{"compound": "CH2CCH2 surface species on tetragonal MoSi2(110) with Mo and Si in the outermost layer", "method": "optB88-vdW//rev-vdW-DF2", "remark": "the same calculation in rev-vdW-DF2 missed its lab check on binding energies", "G_ads (harmonic), 10 Pa, 200 °C [eV]": -0.97, "G_ads (harmonic), 10 Pa, 300 °C [eV]": -0.69, "G_ads (harmonic), 10 Pa, 400 °C [eV]": -0.41}